First-principles data

Task: estimate the RPBE//r2SCAN+rVV10 result for the etch step (*Si)2(*SiF)SiF + HF(g) → (*Si)(*SiF)SiF2 + *SiH (HF breaking the Si-Si back bond) on Si(100)(2×1)-F, one F atop each dimer atom (1.18 nm² cell) (remark: r2SCAN+rVV10 missed its lab check on barriers).
Answer: activation barrier relative to the adsorbed state 1.54 eV, relative energy of the transition state, with the separated reactants as zero 1.53 eV and reverse activation energy 1.77 eV

Q: What does r2SCAN+rVV10//rev-vdW-DF2 give for the reaction cyclo[C(CH3)(O)CHCHCHCH]* → (MeCp)* + O* on Rh(211) (remark: the same calculation in rev-vdW-DF2 missed its lab check; the slab's lower magnetic state isn't used)?
A: The activation barrier relative to the adsorbed reactant is 0.41 eV.